formula, symmetry, case, functional, result
Al3Co2Ni, I4/mmm, -, DFT (r2SCAN), D(E) averaged from about 0.4 eV below to about 0.4 eV above EF 0.323 states/eV per atom; spin polarisation near the Fermi level 33.37 %; modulus of rigidity (Hill average) 110.2 GPa; Hill Young's modulus EH 273.7 GPa; second-order elastic constant C11 344.5 GPa; second-order elastic constant C12 48.16 GPa
CoCrS2Br2, -, "sheet, +1% uniaxial strain along a shortest lattice vector", hybrid DFT (HSE06), E_vac − E_CBM 5.2 eV
Al3As2Ga3Sb4, P3m1, "-2.4% biaxial strain in the (10-10) plane, other dimensions held", PET-OMat-S+D3(BJ) (machine-learned potential), energy difference ΔE with respect to the unstrained lattice 13.81 meV atom⁻¹; mean in-plane stress σ∥ (positive = tensile) -3.567 GPa
Al2As5BGa2, R3m, -3.6% uniaxial strain along [0001], hybrid DFT (HSE06), computed VBM–CBM gap 0.9 eV
Br3ClCuGa, P1, -, DFT-PBEsol, θD^el 136.5 K
La2MgTe4, R-3m, -, PET-MAD-S 1.6+D3(BJ) (machine-learned potential), lowest zone-centre optic mode frequency (negative when imaginary) 33.10 cm⁻¹
MgS3Te3Zn5, P3m1, "+1.5% uniaxial strain along [11-20], other dimensions held", DFT-PBEsol, electron band mass 0.13 mₑ
HgPb3Se2Te2, Cmmm, +1.2% biaxial strain in the (010) plane, vdW-DF2, mean in-plane stress σ∥ (positive = tensile) 0.956 GPa
MnAl (manganese aluminum), P4/mmm, spins up-up-down, HSEsol, computed VBM–CBM gap 0.0 eV
Mn2S4Ti, Cm, "+1.6% biaxial strain in the (001) plane, other dimensions held", DFT-PBEsol, D(E) averaged from about 0.2 eV below to about 0.2 eV above EF 0.769 states/eV per atom; spin polarisation near the Fermi level -25.75 %; maximum site-projected spin moment 2.375 μ_B; energy difference ΔE with respect to the unstrained lattice 3.220 meV atom⁻¹; mean in-plane stress σ∥ (positive = tensile) 1.355 GPa
CrMn2Te6, C2/m, -, hybrid DFT (HSE06), net magnetic moment μ 1.0 Bohr magnetons per atom
RuCo5, P-62m, -, hybrid DFT (HSE06), computed VBM–CBM gap 0.0 eV